Computed values

r2SCAN+U+rVV10 run on Ca₅MnBr₁₂ [#12] finished: Mn magnetic moment = 4.59 Bohr magnetons
r2SCAN meta-GGA run on FeCu₅Au₆ [#71] finished: iron 3d occupation number per atom = 6.6, EF-referenced center of mass of the occupied Fe 3d partial DOS = -3.30 eV, copper 3d occupation number per atom = 9.8, EF-referenced center of mass of the occupied Cu 3d partial DOS = -2.54 eV, gold 5d occupation number per atom = 9.7, EF-referenced center of mass of the occupied Au 5d partial DOS = -4.85 eV